compound, symmetry, system, theory, result
C18H4F4N4S4, "P-1, no. 2", at 1 GPa, LDA, theoretical band gap E_g 1.07 eV
Ni4Sn3Sb, Cm, -, r²SCAN, density of states N(E) averaged over approximately E_F ± 0.2 eV 0.457 states/eV per atom